DFT results

clean α-Al₂O₃(0001), N atom (bonded to H and 2 C, and to Al of the surface) of intact adsorbed HNEt2, coverage 0.73 per nm² / r²SCAN ΔSCF on r²SCAN+rVV10 geometries / BE(N 1s) relative to E_vac of the surface prior to adsorption (single-line experimental calibration) 405.82 eV
HfZrO4 [Pc], W on Hf's site, polar orthorhombic phase, Hf and Zr in alternate (001) planes, charge -2, spin 1, about C1 symmetry, nucleus: Zr with 7 O at 2.04 to 2.27 Å, 3.42 Å from the atom with the most spin / PBEsol on HSE06 geometries (remark: hardly checked against measurements for such a metal; this charge is never the stable one; the isotropic part lacks core polarization) / b(⁹¹Zr) (axial hf coupling, A∥ = a + 2b) 0.53 MHz